DFT results

| formula | symmetry | system | theory | substitution energy [eV] |
|---|---|---|---|---|
| ZnSnBaSb2 | No. 9 | sulfur dopant on an antimony site (8-fold site), 1/12 substitution | PBEsol | -0.6 |